Compound & System & Functional & Remark & log10 of the net rate per site in s⁻¹ at 150 °C, ignoring competing reactions & log10 of the net rate per site in s⁻¹ at 250 °C, ignoring competing reactions & log10 of the net rate per site in s⁻¹ at 350 °C, ignoring competing reactions \\
\hline
bare amorphous HfO2 & reaction [C6H6N]* + Ru(tmm)(CO)3 → [C6H6N]Ru(tmm)(CO)2* + CO (Ru(tmm)(CO)3 = tricarbonyl(trimethylenemethane)ruthenium) at a full inhibitor layer of aniline (bound by aniline → C6H6N* + H*; 1.7 per nm²), 1.19 nm² cell, gas at 10 Pa & transition-state theory on optB88-vdW//r2SCAN+rVV10 & not checked against measurements; an unconfirmed saddle; one patch of a glass that a learned potential made; with estimated vibrations & -16.2 & -13.3 & -11.3 \\